DFT results

formula, method, remark, 0 K thermochemical threshold energy [eV]
gas-phase ion-pair formation e⁻ + As(iPr)Cl2 → As(iPr)Cl⁺ + Cl⁻ + e⁻, ωB97M-V//ωB97X-D3(BJ), not checked against measurements, 7.63